First-principles data

According to r²SCAN molecular dynamics, one impact of a neutral 50 eV Ar atom on chlorine-terminated Si0.5Ge0.5 (100) in the 2×1 reconstruction with singly capped dimer atoms (off-normal angle 75°, line of incidence missing Cl at 1.9 Å above the top by 1.85 Å and Cl at 2.0 Å above the top by 1.08 Å, substrate at 0 K, z measured downward from the highest host atom, z < 0 above) (remark: one trajectory, not a mean) has an E_kin of the slab at 25.9 fs of 0.00 eV, an E_kin of the slab at 30.1 fs of 0.00 eV, an E_kin of the slab at 68.2 fs of 1.30 eV, an E_kin of the slab at 84.8 fs of 2.76 eV, an E_kin of the slab at 104 fs of 4.25 eV and an E_kin of the slab at 140.4 fs of 2.95 eV.